crystal  case  theory  remark  result
charge-compensated wurtzite Al0.67Sc0.33N with 2.08% of the cation sites and 2.08% of the N sites vacant  stress-free, one quasi-random Al31Sc16N47 cell, single domain  LDA  -  elastic stiffness constant C11 286 GPa; elastic stiffness constant C12 152 GPa; elastic stiffness constant C13 130 GPa; elastic stiffness constant C33 155 GPa; elastic stiffness constant C44 96 GPa
wurtzite GaN with 8.33% Mg and 4.17% Ta on the cation sublattice  stress-free, one quasi-random Ga42Mg4Ta2N48 cell, single domain  LDA  not checked against measurements  elastic stiffness constant C11 335 GPa; elastic stiffness constant C12 134 GPa; elastic stiffness constant C13 105 GPa; elastic stiffness constant C33 357 GPa; elastic stiffness constant C44 88 GPa
B-doped wurtzite Ga0.75Sc0.25N with B on 4.17% of cation sites  stress-free, one quasi-random Ga34Sc12B2N48 cell, single domain  r²SCAN  not checked against measurements  elastic stiffness constant C11 304 GPa; elastic stiffness constant C12 141 GPa; elastic stiffness constant C13 120 GPa; elastic stiffness constant C33 269 GPa; elastic stiffness constant C44 84 GPa
polar orthorhombic (Pca21) ZrO2 with Er on 6.25% of the cation sites and compensating vacancies on 1.56% of the O sites  (001) film at +2% biaxial strain, one quasi-random Zr30Er2O63 cell, single domain, axis 1 the long one and 3 along the polarization as counted from fluorite  LDA  not checked against measurements  elastic stiffness constant C11 303 GPa; elastic stiffness constant C22 359 GPa; elastic stiffness constant C33 334 GPa; elastic stiffness constant C23 115 GPa; elastic stiffness constant C13 100 GPa; elastic stiffness constant C12 107 GPa
B-doped wurtzite Al0.67Sc0.33N with B on 8.33% of cation sites  (0001) film at -1% biaxial strain, one quasi-random Al28Sc16B4N48 cell, single domain  PBEsol  not checked against measurements  elastic stiffness constant C11 291 GPa; elastic stiffness constant C12 154 GPa; elastic stiffness constant C13 123 GPa; elastic stiffness constant C33 187 GPa; elastic stiffness constant C44 86 GPa
wurtzite GaN with 8.33% Be and 8.33% Sn on the cation sublattice  stress-free, one quasi-random Ga40Be4Sn4N48 cell, single domain  r²SCAN  not checked against measurements  elastic stiffness constant C11 347 GPa; elastic stiffness constant C12 126 GPa; elastic stiffness constant C13 93 GPa; elastic stiffness constant C33 375 GPa; elastic stiffness constant C44 94 GPa
polar o-Hf0.5Zr0.5O2 with 18.8% of the cations replaced by Eu and 4.69% of the O sites left vacant as compensation  stress-free, one quasi-random Hf13Zr13Eu6O61 cell, single domain, axis 1 the long one and 3 along the polarization as counted from fluorite  r2SCAN+rVV10  not checked against measurements; the polar phase is strongly distorted; a more distorted form of the stress-free polar phase is lower  elastic stiffness constant C11 314 GPa; elastic stiffness constant C22 368 GPa; elastic stiffness constant C33 355 GPa; elastic stiffness constant C23 133 GPa; elastic stiffness constant C13 108 GPa; elastic stiffness constant C12 135 GPa
wurtzite Ga0.75Sc0.25N with B on 12.5% of the cation sites  stress-free, one quasi-random Ga30Sc12B6N48 cell, single domain  HSE06  not checked against measurements  elastic stiffness constant C11 284 GPa; elastic stiffness constant C12 134 GPa; elastic stiffness constant C13 119 GPa; elastic stiffness constant C33 253 GPa; elastic stiffness constant C44 89 GPa
wurtzite AlN with Sb on 4.17% of the cation sites  stress-free, one quasi-random Al46Sb2N48 cell, single domain  LDA  not checked against measurements  elastic stiffness constant C11 372 GPa; elastic stiffness constant C12 140 GPa; elastic stiffness constant C13 108 GPa; elastic stiffness constant C33 354 GPa; elastic stiffness constant C44 98 GPa
In-substituted wurtzite ZnO (cation-site fraction 12.5%) with compensating cation vacancies (cation-site fraction 6.25%)  stress-free, one quasi-random Zn39In6O48 cell, single domain  r2SCAN+rVV10  not checked against measurements  elastic stiffness constant C11 168 GPa; elastic stiffness constant C12 108 GPa; elastic stiffness constant C13 88 GPa; elastic stiffness constant C33 149 GPa; elastic stiffness constant C44 33 GPa
polar orthorhombic HfO2 with Zr substituting for 50% of the cations  stress-free, one quasi-random Hf16Zr16O64 cell, single domain, axis 1 the long one and 3 along the polarization as counted from fluorite  HSE06  not checked against measurements  elastic stiffness constant C11 370 GPa; elastic stiffness constant C22 415 GPa; elastic stiffness constant C33 407 GPa; elastic stiffness constant C23 133 GPa; elastic stiffness constant C13 105 GPa; elastic stiffness constant C12 141 GPa
polar Pca2₁ phase of HfO2 with 3.12 cat.% Al and 3.12 cat.% Ta  stress-free, one quasi-random Hf30AlTaO64 cell, single domain, axis 1 the long one and 3 along the polarization as counted from fluorite  r2SCAN+rVV10  not checked against measurements  elastic stiffness constant C11 383 GPa; elastic stiffness constant C22 411 GPa; elastic stiffness constant C33 407 GPa; elastic stiffness constant C23 133 GPa; elastic stiffness constant C13 110 GPa; elastic stiffness constant C12 144 GPa
wurtzite AlN with 25% Ca and 12.5% Ta on the cation sublattice  stress-free, one quasi-random Al30Ca12Ta6N48 cell, single domain  HSE06  not checked against measurements  elastic stiffness constant C11 236 GPa; elastic stiffness constant C12 112 GPa; elastic stiffness constant C13 97 GPa; elastic stiffness constant C33 129 GPa; elastic stiffness constant C44 65 GPa
polar orthorhombic (space group No. 29) HfO2 co-substituted with La (3.12% of cation sites) and Gd (3.12% of cation sites) plus compensating O-site vacancies (1.56% of O sites)  stress-free, one quasi-random Hf30LaGdO63 cell, single domain, axis 1 the long one and 3 along the polarization as counted from fluorite  HSE06  not checked against measurements  elastic stiffness constant C11 356 GPa; elastic stiffness constant C22 388 GPa; elastic stiffness constant C33 388 GPa; elastic stiffness constant C23 123 GPa; elastic stiffness constant C13 103 GPa; elastic stiffness constant C12 135 GPa
polar Pca2₁ phase of ZrO2 with 3.12 cat.% La and 3.12 cat.% Nb  stress-free, one quasi-random Zr30LaNbO64 cell, single domain, axis 1 the long one and 3 along the polarization as counted from fluorite  LDA  not checked against measurements  elastic stiffness constant C11 383 GPa; elastic stiffness constant C22 386 GPa; elastic stiffness constant C33 358 GPa; elastic stiffness constant C23 133 GPa; elastic stiffness constant C13 123 GPa; elastic stiffness constant C12 161 GPa
polar o-Hf0.5Zr0.5O2 with 6.25% of the cations replaced by Sr and 3.12% of the O sites left vacant as compensation  (001) film at -2% biaxial strain, one quasi-random Hf15Zr15Sr2O62 cell, single domain, axis 1 the long one and 3 along the polarization as counted from fluorite  LDA  not checked against measurements  elastic stiffness constant C11 409 GPa; elastic stiffness constant C22 340 GPa; elastic stiffness constant C33 381 GPa; elastic stiffness constant C23 133 GPa; elastic stiffness constant C13 149 GPa; elastic stiffness constant C12 189 GPa
wurtzite Al0.67Sc0.33N with 2.08% Zn and 2.08% Si on the cation sublattice  stress-free, one quasi-random Al30Sc16SiZnN48 cell, single domain  r2SCAN+rVV10  not checked against measurements  elastic stiffness constant C11 310 GPa; elastic stiffness constant C12 150 GPa; elastic stiffness constant C13 133 GPa; elastic stiffness constant C33 210 GPa; elastic stiffness constant C44 100 GPa
polar o-HfO2 with 6.25% of the cations replaced by Y and 1.56% of the O sites left vacant as compensation  (111) film at -2% biaxial strain, one quasi-random Hf30Y2O63 cell, single domain, axis 1 the long one and 3 along the polarization as counted from fluorite  LDA  not checked against measurements  elastic stiffness constant C11 443 GPa; elastic stiffness constant C22 414 GPa; elastic stiffness constant C33 398 GPa; elastic stiffness constant C23 148 GPa; elastic stiffness constant C13 158 GPa; elastic stiffness constant C12 195 GPa
polar o-HfO2 with 3.12% of the cations replaced by Mg and 1.56% of the O sites left vacant as compensation  (001) film at 0% biaxial strain, one quasi-random Hf31MgO63 cell, single domain, axis 1 the long one and 3 along the polarization as counted from fluorite  LDA  not checked against measurements  elastic stiffness constant C11 410 GPa; elastic stiffness constant C22 404 GPa; elastic stiffness constant C33 400 GPa; elastic stiffness constant C23 138 GPa; elastic stiffness constant C13 131 GPa; elastic stiffness constant C12 164 GPa
polar orthorhombic ZrO2 doped with 6.25% Sc (cation-site basis) with both compensating (1.56%) and uncompensated (1.56%) vacancies on the O sites  stress-free, one quasi-random Zr30Sc2O62 cell, single domain, axis 1 the long one and 3 along the polarization as counted from fluorite  PBEsol  not checked against measurements  elastic stiffness constant C11 349 GPa; elastic stiffness constant C22 359 GPa; elastic stiffness constant C33 355 GPa; elastic stiffness constant C23 124 GPa; elastic stiffness constant C13 113 GPa; elastic stiffness constant C12 143 GPa
polar o-ZrO2 with 6.25% of the cations replaced by Ga and 1.56% of the O sites left vacant as compensation  (111) film at 0% biaxial strain, one quasi-random Zr30Ga2O63 cell, single domain, axis 1 the long one and 3 along the polarization as counted from fluorite  r²SCAN  not checked against measurements  elastic stiffness constant C11 301 GPa; elastic stiffness constant C22 375 GPa; elastic stiffness constant C33 386 GPa; elastic stiffness constant C23 129 GPa; elastic stiffness constant C13 94 GPa; elastic stiffness constant C12 117 GPa
wurtzite AlN with 16.7% Mg and 8.33% Ta on the cation sublattice  (0001) film at -3% biaxial strain, one quasi-random Al36Mg8Ta4N48 cell, single domain  PBEsol  not checked against measurements  elastic stiffness constant C11 355 GPa; elastic stiffness constant C12 163 GPa; elastic stiffness constant C13 116 GPa; elastic stiffness constant C33 342 GPa; elastic stiffness constant C44 79 GPa
polar orthorhombic (Pca21) ZrO2 with Al on 6.25% of the cation sites and compensating vacancies on 1.56% of the O sites  (111) film at +2% biaxial strain, one quasi-random Zr30Al2O63 cell, single domain, axis 1 the long one and 3 along the polarization as counted from fluorite  LDA  not checked against measurements  elastic stiffness constant C11 285 GPa; elastic stiffness constant C22 355 GPa; elastic stiffness constant C33 378 GPa; elastic stiffness constant C23 121 GPa; elastic stiffness constant C13 91 GPa; elastic stiffness constant C12 101 GPa
wurtzite AlN with 4.17% Li and 4.17% Ta on the cation sublattice  stress-free, one quasi-random Al44Li2Ta2N48 cell, single domain  LDA  not checked against measurements  elastic stiffness constant C11 362 GPa; elastic stiffness constant C12 140 GPa; elastic stiffness constant C13 115 GPa; elastic stiffness constant C33 312 GPa; elastic stiffness constant C44 107 GPa